Within DFT-r2SCAN, Hf2InRu4Sc (space group P2/m, No. 10) is found to have a Hf–neighbour distance averaged over the 8 closest atoms of 2.766 Å and a Sc–neighbour distance averaged over the 8 closest atoms of 2.788 Å.
Within DFT-r2SCAN, GeHfNiSiZr (space group Cm, No. 8) is found to have a Hf–neighbour distance averaged over the 8 closest atoms of 2.832 Å and a Zr–neighbour distance averaged over the 8 closest atoms of 2.835 Å.